First-principles data

Cu (space group Fm-3m), solute Pb on the (111) surface, Pb adsorbed at a threefold hcp site on the terrace, one every 7.6 Å along the step direction, unreconstructed (332) vicinal with 11.7 Å wide terraces and close-packed type-B steps (triangular microfacets); GGA-PBEsol (remark: converged only to about 0.04 eV); work function minus that of the bare surface -0.34 eV